Calculated properties

Task: estimate the r2SCAN meta-GGA result for O₂₀SnTi₉ (C2/m, no. 12).
Answer: average volume per atom 10.6 Å^3/atom

Q: What does r2SCAN + spin-orbit coupling give for holes in ScAlF6 (Fm-3m)?
A: The maximum PF/τ at room temperature is 37 ×10¹⁰ W/(m K² s), the maximum PF/τ at 600 K is 53 ×10¹⁰ W/(m K² s) and the maximum PF/τ at 900 K is 58 ×10¹⁰ W/(m K² s).

Q: What does r2SCAN + spin-orbit coupling give for holes in GaP₃Sr₃ (Cmce, no. 64) (remark: The undoped crystal's own electrons and holes change the coefficient by 10 μV/K or more up to 10¹⁸ per cm³ at 900 K, and the second set's often at heavier doping and lower temperature too. Those values hang on the gap, and on giving electrons and holes the same relaxation time. r2SCAN usually makes a gap too narrow. HSE06 gives these bands a gap of 1.37 eV)?
A: The Seebeck coefficient S at T = 600 K and doping concentration 1e+18 cm⁻³ is 631 μV K⁻¹, the Seebeck coefficient S at T = 600 K and doping concentration 1e+19 cm⁻³ is 434 μV K⁻¹, the Seebeck coefficient S at T = 600 K and doping concentration 1e+20 cm⁻³ is 251 μV K⁻¹ and the Seebeck coefficient S at T = 600 K and doping concentration 1e+21 cm⁻³ is 111 μV K⁻¹.

Task: estimate the HSE06 hybrid DFT result for orthorhombic CuLiO₄V.
Answer: ε∞ 4.24, refraction index 2.06, refractive index anisotropy (Δn) 0.214, reflectance in the transparent region below the gap 0.120 and optical polarizability 8.78 Å³ per formula unit

Task: estimate the r2SCAN meta-GGA result for Ga₂MnS₂Se₂ (P1, no. 1) (600 K).
Answer: lattice heat conductivity 3.9 W/m-K, isotopically pure κph 3.9 W/m-K, phonon thermal conductivity for a grain size of 100 nm 2.4 W/m-K, phonon thermal diffusivity 2.3 mm²/s, CV per unit volume 1.72 MJ/(m³ K) and Cv-weighted anharmonic phonon linewidth as % of frequency 2.6

Q: What does r2SCAN meta-GGA give for B₆O₁₈Sr₇Zr (R-3, no. 148) (300 K)?
A: The cutoff frequency for 50% of the phonon heat transport in 100 nm grains is 46 cm⁻¹ and the cutoff frequency for 90% of the phonon heat transport in 100 nm grains is 194 cm⁻¹.

Task: estimate the r2SCAN meta-GGA result for B₂CoMo₂ (Immm, no. 71).
Answer: electron–phonon coupling constant λ 0.35, percentage of the electron-phonon coupling constant λ from the three lowest branches 29 %, SC transition temperature (Tc) 0.17 K, Tc (anisotropic) 0.29 K, superconducting transition temperature from the McMillan formula 0.19 K and Tc^AD 0.19 K

Task: estimate the r2SCAN meta-GGA result for delta′-Ti2N (I41/amd).
Answer: mean phonon frequency ⟨ω⟩ for Ti atoms 263 cm⁻¹ and mean phonon frequency ⟨ω⟩ for N atoms 563 cm⁻¹

Q: What does r2SCAN meta-GGA give for Hf₃NbO (Pm-3m, no. 221) (remark: has imaginary modes)?
A: The frequency of the most unstable phonon mode is -33 cm⁻¹ and the ω_max is 501 cm⁻¹.

Q: What does r2SCAN meta-GGA give for half-Heusler BiCoHf (600 K)?
A: The 50% thermal conductivity accumulation frequency is 79 cm⁻¹ and the 90% thermal conductivity accumulation frequency is 128 cm⁻¹.

Q: What does r2SCAN+rVV10 and r2SCAN give for SeS2 (C2)?
A: The maximum longitudinal piezoelectric modulus e is 0.12 C/m2, the absolute value of the hydrostatic piezoelectric charge coefficient is 5.3 pC/N, the largest squared thickness coupling factor is 1.2 %, the maximum clamped-film piezoelectric constant e31,f is 0.10 C/m2 and the maximum piezoelectric energy-harvesting figure of merit (FOM) is 0.16 GPa.

Task: estimate the r2SCAN meta-GGA result for rhombohedral FOY.
Answer: average linear thermal expansivity at room temperature 11.7 ×10⁻⁶ K⁻¹, mean αL (300–1000 K) 13.0 ×10⁻⁶ K⁻¹, full-QHA average linear expansion coefficient α at room temperature 12.6 ×10⁻⁶ K⁻¹, Grüneisen parameter γ at room temperature 1.91, thermal pressure coefficient γV at room temperature 5.0 MPa/K and relative volume increase due to zero-point motion 0.78 % of volume